Calculated properties

| Crystal | Space group | Functional | Result |
|---|---|---|---|
| barium calcium platinum silicide BaCaPtSi3 | No. 69 | r2SCAN meta-GGA | nearest neighbours (Pt–Si) 2.32 Å; nearest neighbours (Si–Si) 2.38 Å; nearest neighbours (Ca–Si) 3.32 Å; nearest neighbours (Ba–Pt) 3.38 Å |
| MoGaAl4 | Cmc21 | r2SCAN meta-GGA | states at the Fermi level per eV per atom of its element (Mo 4d) 0.59; states at the Fermi level per eV per atom of its element (Ga 4s) 0.031; states at the Fermi level per eV per atom of its element (Ga 4p) 0.11; states at the Fermi level per eV per atom of its element (Al 3p) 0.15 |
| CaAl | Cmcm | r2SCAN meta-GGA | absorption of a small sphere in water (400 to 700 nm) 29 μm²/μm³; absorption of a small sphere in water (700 to 1350 nm) 4.4 μm²/μm³ |
| Sc-In compound Sc8In | No. 139 | r2SCAN meta-GGA | volume 24 Å³ per atom |
| hafnium cobalt antimonide Hf2CoSb | No. 11 | r2SCAN meta-GGA | elastic constant (C46) 13.6 GPa |
| YFeGa | C2/m | r2SCAN meta-GGA | states at the Fermi level 0.59 per eV per atom |
| Sc-Mg-Pd compound Sc6MgPd5 | No. 71 | r2SCAN meta-GGA | unscreened plasma energy of free electrons 4.20 eV; least unscreened plasma energy over polarisations 3.43 eV; lowest plasmon 11.91 eV; plasmonic quality −ε1/ε2 at 633 nm 0.53; sunlight absorbed by an opaque piece 40 %; daylight through a 10 nm film 52 % |
| Y-Ni-Cu compound Y4NiCu3 | No. 25 | r2SCAN meta-GGA | plasma frequency 3.62 eV; rms Fermi velocity 3.89 ×10⁵ m/s; resistivity times mean free path 15.5 ×10⁻¹⁶ Ω m²; lowest plasma frequency 2.72 eV; highest plasma frequency 4.02 eV; resistivity times mean free path along best axis 12.2 ×10⁻¹⁶ Ω m² |